r²SCAN+rVV10 gives AlTaS4 (space group P2/m) a SOC-corrected cohesive energy of 5.08 eV/atom.

r2SCAN meta-GGA gives K2Ca2OsO6 (space group C2/m) a SOC-corrected cohesive energy of 4.91 eV/atom.

r2SCAN meta-GGA predicts that the rubidium osmium oxide RbOsO3 (space group P6_3/mmc, hexagonal) has a SOC-corrected cohesive energy of 4.80 eV/atom.

r2SCAN meta-GGA gives K$_{2}$WO$_{2}$(P$_{2}$O$_{7}$) (space group No. 15) a SOC-corrected cohesive energy of 5.40 eV/atom.

r2SCAN meta-GGA gives sodium platinum fluoride (Na$_{6}$PtF$_{12}$) (space group No. 2) a SOC-corrected cohesive energy of 3.48 eV/atom.

r2SCAN meta-GGA predicts that yttrium tungsten nitride (YWN$_{3}$) (space group No. 12) has a SOC-corrected cohesive energy of 6.35 eV/atom.

r²SCAN+rVV10 predicts that C$_{3}$H$_{8}$Cl$_{5}$N$_{2}$NaO$_{2}$Os (space group No. 2) has a SOC-corrected cohesive energy of 4.00 eV/atom.

r²SCAN+rVV10 gives potassium calcium tantalum phosphide (K$_{5}$CaTaP$_{4}$) (space group No. 9) a SOC-corrected cohesive energy of 3.39 eV/atom.

r2SCAN meta-GGA gives Y2WO6 (space group P42/mnm) a SOC-corrected cohesive energy of 6.87 eV/atom.

r2SCAN meta-GGA predicts that lanthanum iridium fluoride (LaIrF$_{6}$) (space group No. 225) has a SOC-corrected cohesive energy of 4.87 eV/atom.

r2SCAN meta-GGA predicts that tantalum vanadium sulfide (Ta$_{3}$VS$_{6}$) (space group No. 182) has a SOC-corrected cohesive energy of 5.82 eV/atom.

r2SCAN meta-GGA predicts that HfNH (space group No. 216) has a SOC-corrected cohesive energy of 5.71 eV/atom.

r²SCAN+rVV10 predicts that hafnium disulphide (HfS$_{2}$) (space group No. 194) has a SOC-corrected cohesive energy of 5.93 eV/atom.

r2SCAN meta-GGA gives lithium manganese platinum oxide (Li$_{3}$MnPtO$_{6}$) (space group No. 5) a SOC-corrected cohesive energy of 4.40 eV/atom.

r2SCAN meta-GGA predicts that copper(II) tantalate (CuTa$_{2}$O$_{6}$) (space group No. 2) has a SOC-corrected cohesive energy of 6.51 eV/atom.

r2SCAN meta-GGA predicts that yttrium hafnium oxide (Y$_{2}$HfO$_{5}$) (space group No. 15) has a SOC-corrected cohesive energy of 7.36 eV/atom.